Calculated properties

## cubic gallium arsenide (F4̄3m, #216), N_As substitutional defect at a 90° Shockley partial with As core, Burgers vector 1/6⟨112⟩, line along ⟨110⟩, glide plane (111), core structure: glide set, with the double-period reconstruction, one defect per 16.0 Å of line
r2SCAN results
remark: not checked against measurements
0/-2 charge-state transition energy at the dislocation core, referenced to the bulk valence band edge: 0.49 eV

## tetragonal dititanium nitride (P4₂/mnm, #136), Re_Ti
PBEsol on r2SCAN geometries results
remark: not checked against measurements
heat of solution of rhenium (references: bulk Re and bulk Ti): 1.74 eV

## trigonal Ni₂Al₃ (P3̄m1, #164), Ta diffusing by the vacancy mechanism, on Ni's site, paired with a vacancy of Ni
RPBE on r2SCAN geometries results
remark: not checked against measurements; an upper bound; activation energies built on it missed their lab check
migration energy in the (001) plane: 2.10 eV
peak energy of the highest impurity–vacancy exchange step, measured from the most strongly bound impurity–vacancy pair: 2.03 eV

## ordered Hf₀.₅Zr₀.₅O₂ (Pc, #7), F_O–La_Hf pair, polar orthorhombic phase, Hf and Zr in alternate (001) planes, charge +1, spin 1/2, on the O site with 1 Hf and 2 Zr at a mean 2.11 Å, about C1 symmetry, nucleus: O with 2 Hf at 2.03 to 2.15 Å and 1 Zr at 2.16 Å, 4.55 Å from the atom with the most spin
PBEsol on HSE06 geometries results
remark: a lower, rearranged state exists
¹⁷O Fermi contact term: -2.50 MHz
axial component of the ¹⁷O hyperfine tensor, (A∥ − A_iso)/2: -6.37 MHz
CQ(¹⁷O): 1.00 MHz
atomic spin population (Voronoi partitioning): 0.040 electrons

## amorphous InGa₃Zn₂O₈ capped with amorphous Al₂O₃, O atom (bonded to 1 H at 0.98 Å, 1 Ga at 1.85 Å and 1 Zn at 2.00 Å; bonded to the added H; 1.6 Å into the amorphous InGa3Zn2O8 from the interface) at a Ga vacancy with added H (charge 0; 1.5 Å into the amorphous InGa3Zn2O8 from the interface) in a stack
r2SCAN ΔSCF on HSE06 geometries results
remark: atoms' shifts narrowly missed their lab check; one small model of the interface; includes a wider rearrangement of the stack; atoms move off their sites
O 1s chemical shift relative to the same atom in the absence of the defect: 1.18 eV

## Pca2_1 ZrO₂ (111) slab in vacuum (6 cation layers), polar axis c, with 1 × (OH⁻ added on the positive face and H⁺ added on the negative face), doped with 1 Ge for Zr per 46 Å² cell, dopants in the middle layers
PBEsol on r2SCAN+rVV10 geometries results
remark: not checked against measurements
solution energy (rutile GeO₂ consumed, monoclinic ZrO₂ formed): 0.999 eV per Ge

## fcc Rh Σ9 (221)[11̄0] symmetrical tilt grain boundary with Sn impurity, one solute atom per 0.87 nm²
RPBE results
remark: the same calculation in r2SCAN missed its lab check
segregation energy at the most stable site, relative to a substitutional site in bulk Rh (negative = favorable segregation): -0.25 eV

## unpassivated (010) face of β-Ga₂O₃, ordered monolayer of the sulfonic acid C6H6O3S (R-SO3H → RSO3* + H*, R = phenyl, H* on a surface anion), 1.46 molecules per nm², 1 per cell
rev-vdW-DF2 results
average number of bonds to the surface: 2 per molecule
mean bonding distance between oxygen in the molecule and gallium in the surface: 1.95 Å

## Ag (Fm-3m), Cu on Ag's site at the coherent twin boundary on (111)
r2SCAN (VASP) results
net atomic charge of Cu from Bader analysis, site nearest the fault plane: 0.1 e
minimum Cu–Ag separation for the site nearest the fault plane: 2.856 Å
Cu off-site displacement (site nearest the fault plane): 0.00 Å
Q_Bader(Cu), far from the fault: 0.1 e
shortest nearest-neighbour distance d(Cu–Ag) at a site remote from the fault: 2.857 Å
distance of the Cu atom from its ideal site in the bulk-like region far from the fault: 0.00 Å

## hexagonal Ti₂AlC (P6₃/mmc, #194), Ca_Al
r2SCAN results
remark: not checked against measurements
heat of solution of calcium (references: bulk Ca and bulk Al): 2.37 eV

## acetylacetone (enol) adsorbed on bare 4H-SiC(11-20), coverage 0.93 per nm², intact
RPBE-D3//r2SCAN+rVV10 results
remark: the same calculation in r2SCAN+rVV10 missed its lab check; at best metastable, as a reacted form is lower in r2SCAN+rVV10
adsorbate binding energy Eb (more negative = stronger binding): -3.14 eV

## atomic Cl adsorbed on Ni-terminated δ-Ni2Si(100) (axes b < a < c) precovered with 22.9 Ni per nm², 1.05 nm² cell
r2SCAN+rVV10//rev-vdW-DF2 results
remark: the same calculation in rev-vdW-DF2 missed its lab check on clean surfaces; may include the slab's own magnetism
adsorption energy ΔE_ads (exothermic negative): -4.01 eV
weakening of adsorption relative to the clean surface (positive if weaker): -0.33 eV

## amorphous Ga-Zn oxide (Ga:Zn = 1:1), O atom (bonded to 1 Ga and 2 Zn; to 2 Ga and 2 Zn without the defect; 1.90 Å from the defect) at an O vacancy (charge +2; the missing O was bonded to 2 Ga and 1 Zn; nearest metals Ga at 1.9 Å, Zn at 2.0 Å, Ga at 2.7 Å, Ga at 3.3 Å and Zn at 3.4 Å)
HSE06 on r2SCAN geometries results
remark: such values missed their lab check; a learned potential made the glass
¹⁷O quadrupole coupling C_Q (eQV_zz/h): 2.82 MHz

## ZrO₂ in the polar orthorhombic Pca2_1 structure with Al replacing 6.25% and Si replacing 3.12% of the cations, charge-balanced by vacancies on 1.56% of the O sites, stress-free, one quasi-random Zr29Al2SiO63 cell
r2SCAN+rVV10 results
remark: the polar phase is strongly distorted
average first-shell bond length of Al: 1.888 Å

## amorphous oxide with a metal composition of In:Ga:Zn = 4:1:1, O atom (bonded to 1 In, 1 Ga and 1 Zn; 3.03 Å from the defect) at an O vacancy holding one H (charge -1; as H on metal; the missing O was bonded to 2 In, 1 Ga and 1 Zn; nearest metals Zn at 2.0 Å, In at 2.2 Å, In at 2.3 Å, Ga at 2.5 Å and Ga at 3.3 Å)
HSE06 on r2SCAN geometries results
remark: such values missed their lab check; a learned potential made the glass; it may ionize in a larger cell; metals trap two of the electrons, and in HSE06 such forms are almost never as stable as charge +1
¹⁷O quadrupole coupling C_Q (eQV_zz/h): 4.78 MHz

## a 3-atom Sn cluster on bare ZrN(100), unreacted with the surface
PBEsol results
remark: the same calculation in r2SCAN+rVV10 missed its lab check
ΔE(upright or heaped − flat-lying): 0.59 eV

## the second intermediate in the aqueous cleavage of the Hf-N bond of Hf(OH)3-NHHf(OH)3 (a cluster model of the oxidised surface of a nitride of Hf) by H2O2 (keeping its O-O bond), 3 further explicit waters, etchant at 1 mol/L, a path on which the metal first binds the new group; at this point: with the bond whole and a new group other than water on the metal
ωB97M-V/SMD//B3LYP-D4 results
Wiberg bond order between the central Hf and the leaving N: 0.47

## alpha-alumina, C_O–v_O pair, charge -1, C1 symmetry, local vibrational mode: the highest of 2
r2SCAN results
remark: its lab check passed, but had no case like this
harm. freq.: 1061 1/cm
harmonic vibrational wavenumber after ¹²C → ¹³C isotopic substitution of the defect's C: 1027 1/cm

## cubic Y2O3 (Ia-3), Zn on Y's site, charge +1, spin 1, on the Y site with 6 O at a mean 2.28 Å, about C2 symmetry
PBEsol on HSE06 geometries results
remark: a lower, rearranged state exists
combined contribution of all oxygen atoms to the net spin magnetisation: 2.04 electrons
combined contribution of all yttrium atoms to the net spin magnetisation: -0.04 electrons
combined contribution of all zinc atoms to the net spin magnetisation: 0.01 electrons

## ruthenium metal (Ru) (No. 194), interstitial-substitutional C-F pair, with F replacing Ru and displaced from the ideal lattice site,, 96-atom host supercell
r2SCAN results
C–F distance in the lowest-energy configuration found: 2.36 Å

## Pca2₁ ZrO₂ with 6.25% Ce on the cation sites, (001) film at +3% biaxial strain, one quasi-random Zr30Ce2O64 cell, lowest unconstrained path found for polarization reversal in 32 formula units
LDA results
remark: not checked against measurements; the path passes a structure below both polar states; its saddle is one of uniform reversal
ferroelectric switching barrier: 11.6 meV per formula unit

## orthorhombic titanium monosilicide (Pnma, #62), Ag_Si, rich limits set by the pure elements or spontaneous vacancies, ignoring other compounds
RPBE on r2SCAN geometries results
remark: not checked against measurements
heat of solution of bulk silver at the Ti-rich limit: 0.91 eV
heat of solution of bulk silver at the Si-rich limit: 2.39 eV

## reaction Al(CH3CH(CH2)CH3)Cl* → AlCl* + CH3CH(CH2)CH3* on Al/Cu-terminated θ-CuAl2(101)
rev-vdW-DF2 results
remark: this method puts whole depositions too far uphill
reaction energy with each species adsorbed separately: 0.10 eV

## amorphous oxide with a metal composition of In:Ga:Zn = 2:1:1, O atom (of those within 4 Å) whose 1s level changes most at an O vacancy (charge 0)
r2SCAN with half a core hole results
remark: such values missed their lab check; a learned potential made the glass; some sites may ionize in a larger cell; some sites include a lasting rearrangement of the glass
3-site mean of the normalised first moment M1/M0 of the O K-edge XAS for absorbers bonded to 3 In (528–548 eV integration window, 1 eV broadening, calibrated against the measured ZnO peak): 538.18 eV
centroid of the O K-edge X-ray absorption spectrum from 528 to 548 eV, broadened by 1 eV, aligned to the experimental peak of ZnO and averaged over the 3 O sites coordinated by 3 In and 1 Zn: 538.38 eV
3-site mean of the normalised first moment M1/M0 of the O K-edge XAS for absorbers bonded to 4 In (528–548 eV integration window, 1 eV broadening, calibrated against the measured ZnO peak): 538.33 eV
centre of gravity of the oxygen K-edge absorption spectrum over 528–548 eV, with 1 eV broadening and calibration to the measured peak of ZnO, averaged across the 3 sites with 1 In, 1 Ga and 2 Zn as bonded neighbours: 538.85 eV
avg. O K-edge XAS ΔE_onset (33 sites, ref. same atom without defect): -0.42 eV
defect-induced shift of the O K-edge XAS onset for the same atom (lowest of 33 sites): -1.35 eV